clean Pd(111) slab, etch step CHF3(g) → CHF2 (on 1 Pd) + F (on 3 Pd) (CHF3 breaking its C-F bond), 1.05 nm² cell by RPBE//r2SCAN+rVV10 (remark: not checked against measurements; its electronic state is in doubt) -> intrinsic activation energy (relative to the adsorbed reactant) 2.37 eV, energy of the transition state relative to the isolated reactants 2.60 eV, E_a,rev 1.30 eV, overall activation energy, taken as the largest climb from any state to a later one 2.60 eV
AlN(10-10) (clean surface), C atom (bonded to 2 H and C, and to Al of the surface) of intact adsorbed C2H4, coverage 1.08 per nm² by PBEsol ΔSCF on r2SCAN+rVV10 geometries (remark: its lab check passed, but had no case like this) -> C 1s core-level binding energy (CLBE, from the surface's pre-adsorption vacuum level, aligned to one measured peak) 288.06 eV
amorphous SiO2 with 4.1 OH per nm², tetrakis(dimethylamido)hafnium adsorbed on a full inhibitor layer of (3-aminopropyl)triethoxysilane (bound by APTES + H* → SiC7H18NO2* + C2H6O; 1.4 per nm²), 1.45 nm² cell, gas at 10 Pa by transition-state theory on ωB97M-V//r2SCAN+rVV10 (remark: not checked against measurements; one patch of a glass that a learned potential made; the slab has a lower form; with estimated vibrations) -> log10 of the fractional coverage of physisorbed or chemisorbed intact molecules in equilibrium with the gas at 250 °C, not counting reactions -7.8
amorphous hydrogenated silicon carbonitride (a-SiCN:H) containing 39 at.% hydrogen (Si36N22C28H54 model), reaction Si-CH3 + HCl → Si-Cl + CH4 of one molecule with one Si-CH3 bond, at one 1.87 Å bond picked as typical, with the attacked Si bonded to 1 H and 3 C, and the leaving C to 3 H and 1 Si at angles of 105°, 113° and 114° to the bond by PBE0-D3(BJ) on r2SCAN+rVV10 geometries (remark: the glass is a bond-switching model) -> calculated E_g(Γ) before the molecule arrives 5.46 eV, calculated reactant-state energy gap of the cell at the Gamma point (molecule alongside) 5.51 eV, calculated cell bandgap at the Γ point after the reaction 5.46 eV
w-Al0.75Sc0.25N with 18.8% Ti and 6.25% compensating vacancies on the cation sublattice, stress-free, one quasi-random Al24Sc12Ti9N48 cell by r2SCAN+rVV10 -> ECN of Al 4.0, average length of bonds to Al 1.903 Å, ECN of Ti 4.1, average length of bonds to Ti 1.941 Å, ECN of Sc 4.3, average length of bonds to Sc 2.104 Å
gas-phase reaction Al(CH3CH(CH2)CH3)2(N(CH3)2) → Al(CH3CH(CH2)CH3)(CH3CHCH2)(N(CH3)2) + CH3 by RPBE//PBE0-D3(BJ) (remark: not checked against measurements) -> molar enthalpy of reaction at 298 K 279.8 kJ mol⁻¹
nitrogen-on-oxygen substitutional defect in amorphous indium-gallium-zinc oxide (In:Ga:Zn molar ratio of 2:1:1), mean over sites by HSE06 (relaxed in HSE06) (remark: a learned potential made the glass; not checked against measurements, and a related check on crystals missed) -> U_eff -0.09 eV
bare anatase TiO2(101), etch step SOCl2(g) → Cl (on 1 Ti) + SOCl (on 1 O and 1 Ti) (SOCl2 breaking its S-Cl bond), 1.16 nm² cell by r2SCAN+rVV10 (remark: charges from the smooth valence density) -> transition-state Bader charge q of the reacting titanium atom 2.31 e, transition-state Bader charge q of the reacting oxygen atom -1.03 e, transition-state Bader charge q of the reacting sulfur atom 1.83 e, transition-state Bader charge q of the reacting chlorine atom -0.51 e
HCN/CoSi2(110) with mixed Co/Si termination by RPBE//rev-vdW-DF2 (remark: the same calculation in rev-vdW-DF2 missed its lab check) -> chemisorption or physisorption energy (negative if bound) -0.78 eV, formation energy relative to CH4(g), NH3(g) and H2(g) 2.42 eV
a single Ru adatom on W(110) with Cu in a quarter of its top layer by PBEsol (remark: the same calculation in r2SCAN+rVV10 missed its lab check on metal adatoms; the added element's arrangement is assumed) -> E_ads (vs. isolated atom, negative = bound) -7.577 eV
wurtzite AlN doped with Ca on 18.8% of cation sites and charge-compensated by vacancies on 6.25% of the N sites, stress-free, one quasi-random Al39Ca9N45 cell by LDA -> open-circuit longitudinal sound velocity along the c axis 8.14 km s⁻¹
oxygen vacancy (V_O) in amorphous indium zinc oxide with In:Zn = 1:1, 162-atom sample no. 1 by HISS (remark: a learned potential made the glass; not checked against measurements; corrected for the glass's own relaxation) -> long-range migration barrier from the lowest-energy site, charge state +2 1.37 eV
the reaction CHCC* → CH* + C2* on Al/Ni-terminated NiAl(110) by optB88-vdW//rev-vdW-DF2 (remark: the same calculation in rev-vdW-DF2 missed its lab check) -> reaction barrier measured from the adsorbed reactant 1.35 eV
baddeleyite-type hafnium oxide, Ni interstitial (Ni_i), charge +3, spin 1/2, about C1 symmetry, nucleus: O with 4 Hf at 2.15 to 2.34 Å and 1 Ni at 2.42 Å, 2.42 Å from the atom with the most spin by PBEsol on HSE06 geometries -> ¹⁷O A_iso -22.9 MHz, ¹⁷O anisotropic HFCC A_aniso (A∥ = A_iso + 2A_aniso) -20.1 MHz, ¹⁷O nuclear quadrupole coupling e²Qq/h -3.55 MHz, net spin within the atom's Voronoi cell 0.125 electrons
amorphous InGaZnO4 (cooled at 3 K/ps), O atom (bonded to 2 Ga and 2 Zn; 3.27 Å from the defect) at an O vacancy holding one H (charge -1; as H on metal; the missing O was bonded to 2 In, 1 Ga and 1 Zn; nearest metals In at 1.3 Å, In at 2.1 Å, Ga at 2.3 Å, Zn at 2.7 Å and Ga at 3.4 Å) by HSE06 on r2SCAN geometries (remark: such values missed their lab check; a learned potential made the glass; metals trap two of the electrons, and in HSE06 such forms are almost never as stable as charge +1) -> C_Q (e²qQ/h) of ¹⁷O 2.75 MHz
vanadium disilicide (VSi2) (P6222), (10-12)-oriented surface, outer planes as cut: V/VSi/Si/Si2 at depths of 0.0/0.4/0.8/1.2 Å by r2SCAN+rVV10//rev-vdW-DF2 (remark: not checked against measurements) -> surface energy γ (at mid-range chemical potentials) 3.11 J m⁻²
pristine monolayer hexagonal BN (h-BN), free-standing, with a single platinum atom on it, where it lands, in a periodic sheet of 72 atoms by HSE06+rVV10 on r2SCAN+rVV10 geometries -> HOMO energy referenced to vacuum at the atom-bearing face -5.75 eV, ε_LUMO relative to E_vac on the atom's side -2.87 eV
C2H6 adsorption on Ge(100)-2×1 with a single H on each atom of every dimer, coverage 0.78 per nm², intact by r2SCAN+rVV10 in VASP (remark: not checked against measurements) -> E_slab+ads − E_slab − E_ads,free -0.20 eV
dissociation of adsorbed OSiO into SiO* and O* on Al-terminated θ-CuAl2(001) by harmonic transition-state theory on rev-vdW-DF2 (remark: this method missed its lab check on barriers; the surface itself rearranges) -> log10 of the rate constant of the forward reaction in s⁻¹ at 200 °C 6.3, log10 of the rate constant of the forward reaction in s⁻¹ at 300 °C 7.5, log10 of the rate constant of the forward reaction in s⁻¹ at 400 °C 8.4
InGaZnO4 (R3m) doped with titanium to 7.7×10²⁰ atoms/cm³ (6.25% of the gallium sites), crystal with Ga and Zn in separate layers, periodic array of neutral dopants, at the undoped r2SCAN lattice, no spin-orbit coupling by LAK on r2SCAN geometries (remark: not checked against measurements) -> E_F − E_C 0.937 eV
reaction cyclo[C(CH2CH3)CH2CH2CHCH]* → EtCpH* + H* on Al/Co-terminated CoAl(110), EtCpH: 1-ethylcyclopentadiene by RPBE//rev-vdW-DF2 -> reaction barrier measured from the adsorbed reactant 0.59 eV
HF adsorbed on Si/Ti-terminated C54-TiSi2(131) (axes a < b < c) by RPBE//rev-vdW-DF2 (remark: the same calculation in rev-vdW-DF2 missed its lab check) -> chemisorption or physisorption energy (negative if bound) -0.50 eV
amorphous InGaZnO_x (In/Ga/Zn molar ratio 1/2/1), O atom (bonded to 1 In and 2 Ga; to 1 In, 2 Ga and 1 Zn without the defect; 2.62 Å from the defect) at an O vacancy (charge +2; the missing O was bonded to 2 In and 1 Ga; nearest metals In at 2.4 Å, Ga at 2.6 Å, Ga at 2.8 Å, In at 3.0 Å and Ga at 3.2 Å) by r2SCAN (remark: such values missed their lab check; a learned potential made the glass) -> C_Q (e²qQ/h) of ¹⁷O 4.38 MHz, electric-field-gradient (EFG) asymmetry η 0.75
Al4Ca (I4/mmm), 0.2 at.% excess Ca by RPBE + transition-state theory with r2SCAN vibrations (remark: the same calculation in r2SCAN missed its lab check on diffusion in compounds; a lower path may exist) -> E_a(D_f.u., ∥ c, 300 °C) for net transport of whole formula units, non-tracer 2.08 eV, log10[D_f.u. (cm² s⁻¹)] for net mass transport, not tracer diffusion, at 100 °C, ∥ c -28.9, log10[D_f.u. (cm² s⁻¹)] for net mass transport, not tracer diffusion, at 300 °C, ∥ c -19.1, log10[D_f.u. (cm² s⁻¹)] for net mass transport, not tracer diffusion, at 400 °C, ∥ c -16.3
vacancy on an inner site of N in free-standing monolayer MoSi2N4 by HSE06 (remark: not checked against measurements) -> defect formation energy in the neutral charge state, with the chemical potential set by N2 gas 4.11 eV
4H hexagonal KNbO3, stress-free, space group P21 by r2SCAN+rVV10 (remark: not checked against measurements; the 4H hexagonal cell's phonons weren't tested) -> shortest cell length 5.833 Å, second-longest lattice constant 5.915 Å, max(a, b, c) 9.664 Å, volume per formula unit 71.76 Å^3, maximum atomic offset with respect to the ideal structure 0.27 Å
amorphous InGaZnO_x (In/Ga/Zn molar ratio 4/1/1), In atom (bonded to 6 O; 3.81 Å from the defect) at interstitial H (charge -1; as a hydroxyl; nearest metals Zn at 2.3 Å, Ga at 2.5 Å, In at 2.5 Å, Zn at 2.7 Å and Ga at 2.8 Å) by LAK on r2SCAN geometries (remark: such values missed their lab check, which had only other elements; a learned potential made the glass; it may ionize in a larger cell; metals trap two of the electrons, and in HSE06 such forms are almost never as stable as charge +1) -> C_Q (e²qQ/h) of ¹¹⁵In -173 MHz
Hf0.5Zr0.5O2:Al,W (6.25 and 3.12 cat%, respectively) in the monoclinic P21/c phase, stress-free, one quasi-random Zr15Hf14Al2WO64 cell by HSE06 (remark: not checked against measurements) -> calculated bandgap energy (counting any defect levels) 4.06 eV
Na adsorbed on free-standing monolayer 1T-HfS2 by HSE06 -> lowest-energy charge state for a mid-gap Fermi level 1 e, upper end of the range of stable charges 1 e, minimum stable defect charge q_min 0.00 e
appearance of O⁺ from gaseous AlOCl2 under electron impact (co-products: AlCl2 + 2 e⁻) by r2SCAN-D4//ωB97X-D3(BJ) (remark: not checked against measurements) -> thermochemical threshold at 0 K 18.28 eV
wurtzite gallium nitride (P63mc), Ru interstitial (Ru_i), net spin 0 μB at charge +2 and 1 μB at charge +1 by HSE06 (remark: one charge is never the lowest (negative U)) -> (+/2+) level relative to the valence band maximum 2.62 eV, (+/2+) level's depth below the conduction band minimum 0.60 eV
third transition state in the aqueous cleavage of the Ge-Si bond of GeH(SiH3)F-SiH3 (a cluster model of SiGe) by F⁻, 3 further explicit waters, etchant at 1 mol/L, associative path; at this point: H transfer by ωB97M-V/SMD//B3LYP-D4 -> IAO-derived charge of the germanium center 1.09 e, net atomic charge of the leaving Si from IAO population analysis -0.07 e